Calculated properties

| Formula | Space group | Method | Remark | Formation energy [eV/atom] |
|---|---|---|---|---|
| In3Sb2As | I4/mmm | r²SCAN | - | -0.06 |
| La2ScSn2 | Immm | r²SCAN+D3(BJ)-ATM | - | -0.81 |
| LuCu3P2 | P-3m1 | r²SCAN+rVV10+SOC | - | -0.61 |
| Ag2BiSbS2Cl4 | Amm2 | PET-MAD-S 1.6+D3(BJ) (machine-learned potential) | - | -0.76 |
| PtNiCuAl | Pmmm | LDA | - | -0.60 |
| Nb3Rh | Pm-3n | HSE | doubtful: it includes the strain energy of another functional's geometry | -0.41 |
| Y2Al3Si2 | C2/m | LDA | doubtful: it includes the strain energy of another functional's geometry | -0.61 |
| C12H10O2 | P2_1/c | BEEF-vdW | doubtful: it includes the strain energy of another functional's geometry | -0.02 |
| Ti2FeIr2PdAl2 | P-4m2 | WC | doubtful: it includes the strain energy of another functional's geometry | -0.83 |
| Ca4Cu8SnGeAs6 | I-42m | HSE | - | -0.56 |
| MoNi9Sb2 | P4/mmm | MS2 | doubtful: it includes the strain energy of another functional's geometry | -0.08 |
| Y3MnAl3Si2 | P-62m | r²SCAN | - | -0.67 |
| Co4In3Sn3 | P2/c | PET-OMat-S (machine-learned potential) | - | 0.00 |
| CdScPS | R3m | LDA | - | -0.86 |
| VFe3 | I4/mmm | LDA | doubtful: it includes the strain energy of another functional's geometry | 0.04 |
| Ni3Co3Ga2 | Pmmm | GGA-PBEsol | - | -0.18 |